{"compound": "AlN", "system": "Co_i, -1 charge state, 1 × 10²⁰ defects per cm³, excluding scattering by free carriers, isotropic average", "method": "r2SCAN + T-matrix and Boltzmann transport", "remark": "this method missed its lab check on dopants that give free carriers; the defect's scattering is probably a little low", "κ_L (300 K, massless defect, IFC perturbation only) [W m-1 K-1]": 192}
{"compound": "MgO", "system": "Pb_Mg, 1E20 defects/cc, defect charge +2, free-carrier scattering off", "method": "r2SCAN + T-matrix and Boltzmann transport", "remark": "this method missed its lab check on dopants that give free carriers", "lattice thermal conductivity at 300 K with defect scattering from the mass difference only [W m-1 K-1]": 41.3}
{"compound": "rutile O2Sn", "system": "Be_Sn, off-site Be, q = -2, direction-averaged, carrier scattering not included", "method": "PBEsol (partly with r2SCAN force constants) + T-matrix and Boltzmann transport", "remark": "the same calculation in r2SCAN missed its lab check on dopants that give free carriers; the defect's scattering is probably a little low", "phononic thermal conductivity at 300 K with 1 × 10¹⁷ defects per cubic centimeter [W m-1 K-1]": 38.3, "300 K lattice thermal conductivity at a defect density of 1E18 cm-3 [W m-1 K-1]": 38.0, "phonon thermal conductivity at 300 K and a defect density of 1 × 10¹⁹ cm⁻³ [W m-1 K-1]": 34.9, "phononic thermal conductivity at 300 K with 1 × 10²⁰ defects per cubic centimeter [W m-1 K-1]": 22.1, "lattice thermal conductivity at 300 K for a defect concentration of 1 × 10²¹ cm⁻³ [W m-1 K-1]": 8.70}
{"compound": "zinc-blende CSi", "system": "Mn_i, defect charge +2, spin moment 5 μ_B, concentration 1·10²⁰ cm⁻³, neglecting scattering by free electrons and holes", "method": "r2SCAN + T-matrix and Boltzmann transport", "remark": "this method missed its lab check on dopants that give free carriers; the defect's scattering is probably a little low; leaves out scattering by the defect's spin or reorientation; may not be converged in the phonon mesh", "phonon thermal conductivity at 300 K with mean free paths limited to 20 nm by boundary scattering [W m-1 K-1]": 27.3, "phonon thermal conductivity at 300 K with mean free paths limited to 100 nm by boundary scattering [W m-1 K-1]": 56.1, "phonon thermal conductivity at 300 K with mean free paths limited to 1000 nm by boundary scattering [W m-1 K-1]": 97.8}
{"compound": "GaInO4Zn", "space_group": "R3m", "system": "As_i, ordered cell, q = +3, no phonon-electron scattering, isotropic average", "method": "r2SCAN + T-matrix and Boltzmann transport", "remark": "this method missed its lab check on dopants that give free carriers; the defect's scattering is probably a little low; rough, as it's largely extrapolated to long waves; the real, disordered material conducts heat much less well; rough, as an atom is too loosely held to be harmonic", "lattice thermal conductivity at 300 K for a defect concentration of 1 × 10²¹ cm⁻³ [W m-1 K-1]": 4.13}
{"compound": "AlSb", "system": "Na_Al, 1E20 defects/cc, defect charge -2, free-carrier scattering off", "method": "PBEsol (partly with r2SCAN force constants) + T-matrix and Boltzmann transport", "remark": "the same calculation in r2SCAN missed its lab check on dopants that give free carriers; the defect's scattering is probably a little low; rough, as an atom is too loosely held to be harmonic", "phonon thermal conductivity at 300 K with mean free paths limited to 20 nm by boundary scattering [W m-1 K-1]": 3.22, "phonon thermal conductivity at 300 K with mean free paths limited to 100 nm by boundary scattering [W m-1 K-1]": 5.59, "phonon thermal conductivity at 300 K with mean free paths limited to 1000 nm by boundary scattering [W m-1 K-1]": 8.23}
{"compound": "OZn", "system": "Ni_i, q = +2, S = 2/2, n_def = 1×10²⁰ cm⁻³, without phonon–carrier scattering, orientational average", "method": "r2SCAN + T-matrix and Boltzmann transport", "remark": "this method missed its lab check on dopants that give free carriers; the defect's scattering is probably a little low; leaves out scattering by the defect's spin or reorientation", "phonon thermal conductivity at 300 K with mean free paths limited to 20 nm by boundary scattering [W m-1 K-1]": 8.13, "phonon thermal conductivity at 300 K with mean free paths limited to 100 nm by boundary scattering [W m-1 K-1]": 13.6, "phonon thermal conductivity at 300 K with mean free paths limited to 1000 nm by boundary scattering [W m-1 K-1]": 20.7}
{"compound": "AsIn", "system": "Cr_In, defect charge +1, spin moment 2 μ_B, concentration 1·10²⁰ cm⁻³, neglecting scattering by free electrons and holes", "method": "HSE06 (partly with r2SCAN force constants) + T-matrix and Boltzmann transport", "remark": "the same calculation in r2SCAN missed its lab check on dopants that give free carriers; the defect's scattering is probably a little low; leaves out scattering by the defect's spin or reorientation", "lattice thermal conductivity at 300 K with defect scattering from force-constant changes only [W m-1 K-1]": 18.1}
{"compound": "SeZn", "system": "Sb_Zn, 1E20 defects/cc, defect charge +1, free-carrier scattering off", "method": "PBEsol (partly with r2SCAN force constants) + T-matrix and Boltzmann transport", "remark": "the same calculation in r2SCAN missed its lab check on dopants that give free carriers; the defect's scattering is probably a little low; from a small supercell, whose images affect the defect strongly", "lattice thermal conductivity at 300 K with defect scattering from force-constant changes only [W m-1 K-1]": 9.76}
{"compound": "BN", "space_group": "F-43m", "system": "interstitial C, charge -1, 1 unpaired electron, no free-carrier scattering, 1e20 defects/cm³", "method": "PBEsol (partly with r2SCAN force constants) + T-matrix and Boltzmann transport", "remark": "the same calculation in r2SCAN missed its lab check on dopants that give free carriers; the defect's scattering is probably a little low; leaves out scattering by the defect's spin or reorientation; from a small supercell, whose images affect the defect strongly", "κ_L (300 K, massless defect, IFC perturbation only) [W m-1 K-1]": 395}
{"compound": "α-Ga2O3", "space_group": "R-3c", "system": "Cl on O's site, charge +1, no free-carrier scattering, 1e20 defects/cm³, averaged over directions", "method": "PBEsol (partly with r2SCAN force constants) + T-matrix and Boltzmann transport", "remark": "the same calculation in r2SCAN missed its lab check on dopants that give free carriers; the defect's scattering is probably a little low", "lattice thermal conductivity at 300 K with defect scattering from force-constant changes only [W m-1 K-1]": 13.9}
{"compound": "beta-N4Si3", "system": "H_N, Wyckoff 2c N site on the threefold axis, charge state -2, H displaced off the site like an interstitial next to a vacancy, without free-carrier scattering, defect density 1×10^20 cm^-3, averaged over directions", "method": "r2SCAN + T-matrix and Boltzmann transport", "remark": "this method missed its lab check on dopants that give free carriers; the defect's scattering is probably a little low; this method makes the pure crystal's conductivity far too high", "phonon thermal conductivity at 300 K with mean free paths limited to 20 nm by boundary scattering [W m-1 K-1]": 17.2, "phonon thermal conductivity at 300 K with mean free paths limited to 100 nm by boundary scattering [W m-1 K-1]": 33.8, "phonon thermal conductivity at 300 K with mean free paths limited to 1000 nm by boundary scattering [W m-1 K-1]": 62.2}
{"compound": "monoclinic HfO2", "space_group": "P2_1/c", "system": "C_i, direction-averaged, at a neutral defect density of 1e20 cm^-3", "method": "r2SCAN + T-matrix and Boltzmann transport", "remark": "this method missed its lab check; the host's anharmonic force constants fit less well than usual; its structure depends on the supercell's size", "phonon thermal conductivity at 300 K with mean free paths limited to 20 nm by boundary scattering [W m-1 K-1]": 4.80, "phonon thermal conductivity at 300 K with mean free paths limited to 100 nm by boundary scattering [W m-1 K-1]": 7.30, "phonon thermal conductivity at 300 K with mean free paths limited to 1000 nm by boundary scattering [W m-1 K-1]": 10.1}
{"compound": "alpha-Al2O3", "system": "Si_i, +2 charge state, 1 × 10²⁰ defects per cm³, excluding scattering by free carriers, isotropic average", "method": "r2SCAN + T-matrix and Boltzmann transport", "remark": "this method missed its lab check on dopants that give free carriers; the defect's scattering is probably a little low", "phonon thermal conductivity at 300 K with mean free paths limited to 20 nm by boundary scattering [W m-1 K-1]": 9.36, "phonon thermal conductivity at 300 K with mean free paths limited to 100 nm by boundary scattering [W m-1 K-1]": 14.0, "phonon thermal conductivity at 300 K with mean free paths limited to 1000 nm by boundary scattering [W m-1 K-1]": 20.6}
{"compound": "bixbyite In2O3", "space_group": "Ia-3", "system": "Cd_In, In site with C2 symmetry, charge state -1, free-carrier scattering neglected, defect concentration 1 × 10²⁰ cm⁻³", "method": "PBEsol (partly with r2SCAN force constants) + T-matrix and Boltzmann transport", "remark": "the same calculation in r2SCAN missed its lab check on dopants that give free carriers; the defect's scattering is probably a little low", "phonon thermal conductivity at 300 K with mean free paths limited to 20 nm by boundary scattering [W m-1 K-1]": 3.50, "phonon thermal conductivity at 300 K with mean free paths limited to 100 nm by boundary scattering [W m-1 K-1]": 5.85, "phonon thermal conductivity at 300 K with mean free paths limited to 1000 nm by boundary scattering [W m-1 K-1]": 9.85}
{"compound": "TeZn", "system": "H_Te, charge state +1, off-site H (interstitial–vacancy-like), free-carrier scattering neglected, defect concentration 1×10²⁰ cm⁻³", "method": "r2SCAN + T-matrix and Boltzmann transport", "remark": "this method missed its lab check on dopants that give free carriers", "lattice thermal conductivity at 300 K with defect scattering from the mass difference only [W m-1 K-1]": 14.4}
{"compound": "cubic AsB", "space_group": "F-43m", "system": "Cl_As, charge state +2, free-carrier scattering neglected", "method": "r2SCAN + T-matrix and Boltzmann transport", "remark": "this method missed its lab check on dopants that give free carriers; rough, as an atom is too loosely held to be harmonic", "phononic thermal conductivity at 300 K with 1 × 10¹⁷ defects per cubic centimeter [W m-1 K-1]": 1420, "300 K lattice thermal conductivity at a defect density of 1E18 cm-3 [W m-1 K-1]": 1190, "phonon thermal conductivity at 300 K and a defect density of 1 × 10¹⁹ cm⁻³ [W m-1 K-1]": 485, "phononic thermal conductivity at 300 K with 1 × 10²⁰ defects per cubic centimeter [W m-1 K-1]": 86.3}
{"compound": "Si", "system": "Ni_Si, defect charge -1, spin moment 1 μ_B, phonon-electron scattering not included", "method": "r2SCAN + T-matrix and Boltzmann transport", "remark": "this method missed its lab check on dopants that give free carriers; leaves out scattering by the defect's spin or reorientation; rough, as its electronic state depends on the k-points; sensitive to a small gap between the defect's levels", "phononic thermal conductivity at 300 K with 1 × 10¹⁷ defects per cubic centimeter [W m-1 K-1]": 163, "300 K lattice thermal conductivity at a defect density of 1E18 cm-3 [W m-1 K-1]": 149, "phonon thermal conductivity at 300 K and a defect density of 1 × 10¹⁹ cm⁻³ [W m-1 K-1]": 107, "phononic thermal conductivity at 300 K with 1 × 10²⁰ defects per cubic centimeter [W m-1 K-1]": 44.7}
{"compound": "GaN", "system": "W_Ga, q = +1, S = 2/2, n_def = 1×10²⁰ cm⁻³, without phonon–carrier scattering, orientational average", "method": "r2SCAN + T-matrix and Boltzmann transport", "remark": "this method missed its lab check on dopants that give free carriers; the defect's scattering is probably a little low; leaves out scattering by the defect's spin or reorientation", "phonon thermal conductivity at 300 K with mean free paths limited to 20 nm by boundary scattering [W m-1 K-1]": 16.4, "phonon thermal conductivity at 300 K with mean free paths limited to 100 nm by boundary scattering [W m-1 K-1]": 34.3, "phonon thermal conductivity at 300 K with mean free paths limited to 1000 nm by boundary scattering [W m-1 K-1]": 57.2}
{"compound": "zinc-blende BP", "space_group": "F-43m", "system": "H_P, +2 charge state, H displaced from the lattice site on relaxation, without phonon–carrier scattering", "method": "r2SCAN + T-matrix and Boltzmann transport", "remark": "this method missed its lab check on dopants that give free carriers", "phononic thermal conductivity at 300 K with 1 × 10¹⁷ defects per cubic centimeter [W m-1 K-1]": 470, "300 K lattice thermal conductivity at a defect density of 1E18 cm-3 [W m-1 K-1]": 449, "phonon thermal conductivity at 300 K and a defect density of 1 × 10¹⁹ cm⁻³ [W m-1 K-1]": 333, "phononic thermal conductivity at 300 K with 1 × 10²⁰ defects per cubic centimeter [W m-1 K-1]": 137}
{"compound": "Ge", "system": "Mn_Ge, neutral defect with 3 unpaired electrons", "method": "r2SCAN + T-matrix and Boltzmann transport", "remark": "this method missed its lab check; leaves out scattering by the defect's spin or reorientation", "phononic thermal conductivity at 300 K with 1 × 10¹⁷ defects per cubic centimeter [W m-1 K-1]": 60.2, "300 K lattice thermal conductivity at a defect density of 1E18 cm-3 [W m-1 K-1]": 58.7, "phonon thermal conductivity at 300 K and a defect density of 1 × 10¹⁹ cm⁻³ [W m-1 K-1]": 50.1, "phononic thermal conductivity at 300 K with 1 × 10²⁰ defects per cubic centimeter [W m-1 K-1]": 29.4, "lattice thermal conductivity at 300 K for a defect concentration of 1 × 10²¹ cm⁻³ [W m-1 K-1]": 10.9}
{"compound": "monoclinic O2Zr", "space_group": "P2_1/c", "system": "Ge_Zr, direction-averaged, at a neutral defect density of 1e20 cm^-3", "method": "PBEsol (partly with r2SCAN force constants) + T-matrix and Boltzmann transport", "remark": "the same calculation in r2SCAN missed its lab check; the host's anharmonic force constants fit less well than usual", "lattice thermal conductivity at 300 K with defect scattering from the mass difference only [W m-1 K-1]": 10.7, "lattice thermal conductivity at 300 K with defect scattering from force-constant changes only [W m-1 K-1]": 9.69}
{"compound": "InN", "system": "C_In, charge state +1, off-center C, free-carrier scattering neglected, defect concentration 1×10²⁰ cm⁻³, directionally averaged", "method": "PBEsol (partly with r2SCAN force constants) + T-matrix and Boltzmann transport", "remark": "the same calculation in r2SCAN missed its lab check on dopants that give free carriers; the defect's scattering is probably a little low; from a small supercell, whose images affect the defect strongly; the host's gap nearly or wholly closes in this functional", "phonon thermal conductivity at 300 K with mean free paths limited to 20 nm by boundary scattering [W m-1 K-1]": 7.26, "phonon thermal conductivity at 300 K with mean free paths limited to 100 nm by boundary scattering [W m-1 K-1]": 11.9, "phonon thermal conductivity at 300 K with mean free paths limited to 1000 nm by boundary scattering [W m-1 K-1]": 16.6}
{"compound": "zinc-blende AlP", "space_group": "F-43m", "system": "Mg_i, 1E20 defects/cc, defect charge +2, free-carrier scattering off", "method": "PBEsol (partly with r2SCAN force constants) + T-matrix and Boltzmann transport", "remark": "the same calculation in r2SCAN missed its lab check on dopants that give free carriers; the defect's scattering is probably a little low", "κ_L (300 K, massless defect, IFC perturbation only) [W m-1 K-1]": 57.9}